DFT results

With r2SCAN meta-GGA, we obtain for LiBiMg7Sn3O16 (P2) a calculated energy band gap of 2.3 eV.